Computed values

MACE-MPA-0 (machine-learned potential) run on Ni2AuAg in Pmm2 finished: incompressibility = 130 GPa
DFT (PBE) run on cubic CsCdCl3 in Pm-3m finished: incompressibility = 30 GPa
MACE-MPA-0 (machine-learned potential) run on Ag2NiSn in Pm finished: incompressibility = 68 GPa
r2SCAN meta-GGA run on ScCu in Pm-3m, on the lattice of ScAg finished: incompressibility = 44 GPa
SevenNet-l3i5 (machine-learned potential) run on CoPd3 in Pm-3m, in the Pd3Ir lattice finished: incompressibility = 160 GPa
EAM (force field) run on Pt2CuAl in I-4m2 finished: incompressibility = 209 GPa
PET-OMAD-S (machine-learned potential) run on CsRbTiBr3I3 in C2 finished: incompressibility = 11 GPa
SevenNet-l3i5 (machine-learned potential) run on HfSiC2 in P63mc finished: incompressibility = 160 GPa